DFT results

GaIrTiSc (space group P4mm, tetragonal) by vdW-DF => electronic density of states near the Fermi level (within about 0.2 eV) 0.999 states/eV per atom, average Fermi velocity 2.074 10⁵ m/s
BiPdOs (space group F-43m, cubic) by HSE => ΔHf 0.74 eV per atom
ZnAlPS (space group R3m) by PET-OMat-S (machine-learned potential) (remark: without LO-TO splitting) => highest Γ-point phonon frequency 440 cm⁻¹
Sb3O4Br (space group P4/mmm) by PBEsol+D3 (remark: without LO-TO splitting) => highest Γ-point phonon frequency 506 cm⁻¹
Mg2AsP7 (space group P1, triclinic) by GGA-PBEsol (remark: doubtful: the gap is so narrow that the bands may be inverted) => directional harmonic mean hole mass ⟨1/mh*⟩⁻¹ 0.312 m_e
monoclinic NbAlO4 by GGA-PBEsol (remark: without LO-TO splitting) => highest Γ-point phonon frequency 928 cm⁻¹
ScGaAlN3 (space group I4mm), +1.5% biaxial strain in the (110) plane by PET-MAD-S 1.6+D3(BJ) (machine-learned potential) => volume 9.8 Å3/atom
Mg4KSb3 (space group R-3m, rhombohedral), +3% biaxial strain in the (0001) plane, other dimensions held by WC => energy difference ΔE with respect to the unstrained lattice 14.59 meV atom⁻¹, average of the two in-plane principal stresses (tension taken as positive) 2.383 GPa